Computed values

| crystal | space group | system | functional | result | observed |
|---|---|---|---|---|---|
| In4SnTe4 | I-4 | temperature: 600, bands: hse06, carriers: electrons, doping: 19 | strained cells' levels (r2SCAN, without spin-orbit coupling) | electron deformation potential 3.6 eV | - |
| TlCuO | C2/c | temperature: 300 | Boltzmann equation in r2SCAN+U | average lattice thermal conductivity at room temperature (r2SCAN+U) 0.52 W/(m·K); lattice thermal conductivity along the least conductive direction at room temperature (BTE, r2SCAN+U) 0.40 W/(m·K); lattice thermal conductivity anisotropy κ_max/κ_min at room temperature (r2SCAN+U, BTE) 1.57; average phonon linewidth-to-frequency ratio at room temperature from the Boltzmann transport equation with r2SCAN+U 7.30 %; wave-like tunneling fraction of the lattice thermal conductivity at room temperature from the Boltzmann transport equation with r2SCAN+U 41.00 % | - |
| Si3P4 | C2/m | - | r2SCAN | shear modulus μ 28 GPa; Young's modulus E 63 GPa | - |
| ScFeCo4ZnGa | I41md | - | PBEsol | shear modulus μ 90 GPa; Young's modulus E 232 GPa | - |
| zinc tungstate | P2/c | - | r2SCANh | E_f -2.1 eV per atom | formation enthalpy = -293 kcal/mol (298 K) |
| NaLi7Zn4Se4S4 | P3m1 | - | r2SCAN | max. thickness-shear k² 31.4 % | - |
| Hf2Ti5N9 | C2/m | double counting: following, bands: r2scan, kelvin: 600, wavelength: 5000 | r2SCAN+DMFT at 600 K with no U on the anions, paramagnetic, from the conductivity under 0.5 eV | effective plasma frequency ω_p from the DMFT optical spectral weight below 0.5 eV 2.35 eV | - |
| CaCo2GeO6 | R-3 | (10-14) surface, no spin | r2SCAN+rVV10 | surface formation energy 2.0 J/m^2 | - |